With CCSD(T)//PBE0-D3(BJ), we obtain for the gas-phase reaction Ba(acac)2 → Ba(acac) + acac (acac: acetylacetonato) (remark: not checked against measurements) a bond dissociation enthalpy at 298 K of 468.0 kJ/mol.

Calculations on the gas-phase reaction Pt(acnac)2 → Pt(acnac) + acnac (acnac: 4-methylamino-3-penten-2-onato) with ωB97M-V//PBE0-D3(BJ) (remark: not checked against measurements) yield a bond dissociation enthalpy at 298 K of 465.7 kJ/mol, a Gibbs energy of reaction at 298 K and 1 bar of 393 kJ/mol, a Gibbs energy of reaction at 500 K and 1 bar of 342 kJ/mol and a Gibbs energy of reaction at 700 K and 1 bar of 293 kJ/mol.

With PBE0-D3(BJ), we obtain for the gas-phase reaction TaO(NMe2)3 → TaO(NMe2)2 + NMe2 (remark: not checked against measurements) a bond dissociation enthalpy at 298 K of 367.5 kJ/mol and a reaction entropy at 298 K and 1 bar of 196 J/(mol K).

With ωB97M(2)//PBE0-D3(BJ), we obtain for the gas-phase reaction Ir(thd)(CO)2 → Ir(thd)(CO) + CO (thd: 2,2,6,6-tetramethyl-3,5-heptanedionato) (remark: not checked against measurements) a bond dissociation enthalpy at 298 K of 292.6 kJ/mol.

Calculations on the gas-phase reaction WCp(CO)2(NO) → WCp(CO)(NO) + CO with CCSD(T)//PBE0-D3(BJ) (remark: a ground state's spin is unsure) yield a bond dissociation enthalpy at 298 K of 240.3 kJ/mol.

Calculations on the gas-phase reaction AlMe3 → AlMe2 + Me with ωB97M(2)//PBE0-D3(BJ) (remark: not checked against measurements) yield a bond dissociation enthalpy at 298 K of 351.7 kJ/mol.

With PBE0-D3(BJ), we obtain for the gas-phase reaction GaH3(NH3) → GaH3 + NH3 (remark: this method missed its lab check) a bond dissociation enthalpy at 298 K of 85.6 kJ/mol and a reaction entropy at 298 K and 1 bar of 127 J/(mol K).

With ωB97M(2)//PBE0-D3(BJ), we obtain for the gas-phase reaction Ru(allyl)2(cod) → Ru(allyl)2 + cod (cod: 1,5-cyclooctadiene) (remark: not checked against measurements; far from the other functionals; a ground state's spin is unsure) a bond dissociation enthalpy at 298 K of 277.6 kJ/mol.

With ωB97M-V//PBE0-D3(BJ), we obtain for the gas-phase reaction AlCl3(OH2) → AlCl3 + H2O (remark: this method missed its lab check) a bond dissociation enthalpy at 298 K of 110.9 kJ/mol, a Gibbs energy of reaction at 298 K and 1 bar of 73 kJ/mol, a Gibbs energy of reaction at 500 K and 1 bar of 47 kJ/mol and a Gibbs energy of reaction at 700 K and 1 bar of 22 kJ/mol.

Calculations on the gas-phase reaction BiH2I → BiH2 + I with ωB97M-V//PBE0-D3(BJ) (remark: not checked against measurements) yield a bond dissociation enthalpy at 298 K of 182.0 kJ/mol, a Gibbs energy of reaction at 298 K and 1 bar of 147 kJ/mol, a Gibbs energy of reaction at 500 K and 1 bar of 124 kJ/mol and a Gibbs energy of reaction at 700 K and 1 bar of 100 kJ/mol.

With r2SCAN-D4//PBE0-D3(BJ), we obtain for the gas-phase reaction Se(NHtBu)2 → Se(NHtBu) + NHtBu (remark: not checked against measurements) a bond dissociation enthalpy at 298 K of 184.6 kJ/mol.

Calculations on the gas-phase reaction Ti(NHMe)(OMe)3 → Ti(OMe)3 + NHMe with ωB97M(2)//PBE0-D3(BJ) (remark: not checked against measurements) yield a bond dissociation enthalpy at 298 K of 313.8 kJ/mol.

Calculations on the gas-phase reaction SnH2Br2 → SnHBr2 + H with CCSD(T)//PBE0-D3(BJ) yield a bond dissociation enthalpy at 298 K of 299.5 kJ/mol.

With PBE0-D3(BJ), we obtain for the gas-phase reaction SnCl3(OH) → SnCl2(OH) + Cl a bond dissociation enthalpy at 298 K of 345.8 kJ/mol and a reaction entropy at 298 K and 1 bar of 134 J/(mol K).

With ωB97M(2)//PBE0-D3(BJ), we obtain for the gas-phase reaction MoCl4 → MoCl3 + Cl a bond dissociation enthalpy at 298 K of 331.5 kJ/mol.

With r2SCAN-D4//PBE0-D3(BJ), we obtain for the gas-phase reaction Pd(MeCp)(allyl) → Pd(allyl) + MeCp (remark: not checked against measurements) a bond dissociation enthalpy at 298 K of 308.9 kJ/mol.